Simulation summary

Cl on C's site next to Ga on Si's site in 4H-SiC (space group P63mc) (4H polytype, charge -1, spin 1/2, on the hexagonal site of C and the hexagonal site of Si, about C1 symmetry, nucleus: C with 4 Si at 1.87 to 1.90 Å, 4.38 Å from the atom with the most spin) was studied in r2SCAN on HSE06 geometries (remark: in a test radical the isotropic part was over 25% off the all-electron value), where its isotropic ¹³C hyperfine coupling a equals 23.8 MHz and its axial ¹³C hyperfine coupling b (A∥ = a + 2b) equals 1.36 MHz.
A Zr_C center in diamond (C) (charge +1, spin 1/2, about Cs symmetry, nucleus: C with 4 C at 1.51 to 1.55 Å, 2.25 Å from the atom with the most spin, mean of 2 alike) was studied in HSE, where its isotropic ¹³C hyperfine coupling a equals 9.73 MHz, its axial ¹³C hyperfine coupling b (A∥ = a + 2b) equals 2.11 MHz, its net spin on the atom (in its Voronoi cell) equals 0.014 electrons, its net s spin on the atom (in its PAW sphere) equals 0.002 electrons and its net p spin on the atom (in its PAW sphere) equals 0.009 electrons.